First-principles data

crystal; symmetry; case; theory; remark; isotropic ⁴⁵Sc hyperfine coupling a [MHz]; axial ⁴⁵Sc hyperfine coupling b (A∥ = a + 2b) [MHz]
anatase titanium dioxide; I4₁/amd, No. 141; scandium at the titanium position, charge 0, spin 1/2, about C2v symmetry, nucleus: Sc with 6 O at 2.03 to 2.24 Å, part of the defect, 2.24 Å from the atom with the most spin; r2SCAN on HSE06 geometries; "transition-metal guests' couplings missed their lab check; a lower, rearranged state exists"; -11.7; -0.11
rocksalt magnesium oxide; -; scandium at the magnesium position paired with gallium at the magnesium position, charge -1, spin 1/2, about C2v symmetry, nucleus: Sc with 6 O at 2.15 to 2.32 Å, part of the defect and with the most spin; PBEsol on HSE06 geometries; "transition-metal guests' couplings missed their lab check; not a gapped ground state in this method; the orbital term is left out, and may be large"; -51.6; -24.9
monoclinic zirconia; P2₁/c, No. 14; hydrogen interstitial paired with scandium at the zirconium position, charge +1, spin 1/2, about C1 symmetry, nucleus: Sc with 7 O at 2.11 to 2.27 Å and 1 H at 2.28 Å, part of the defect, 2.27 Å from the atom with the most spin; PBEsol on HSE06 geometries; "transition-metal guests' couplings missed their lab check; a lower, rearranged state exists"; -7.25; -0.02
monoclinic hafnium oxide; -; yttrium at the hafnium position paired with scandium at the hafnium position, charge -1, spin 1/2, about C1 symmetry, nucleus: Sc with 7 O at 2.06 to 2.26 Å, part of the defect, 2.15 Å from the atom with the most spin; PBEsol on HSE06 geometries; "transition-metal guests' couplings missed their lab check; this charge is never the stable one"; -8.60; 0.26
ordered Hf₀.₅Zr₀.₅O₂; Pc, No. 7; hydrogen interstitial paired with scandium at the hafnium position, polar orthorhombic phase, Hf and Zr in alternate (001) planes, charge +1, spin 1/2, about C1 symmetry, nucleus: Sc with 7 O at 2.05 to 2.32 Å and 1 H at 2.28 Å, part of the defect, 2.15 Å from the atom with the most spin; HSE06 hybrid DFT; transition-metal guests' couplings missed their lab check; -15.3; -0.31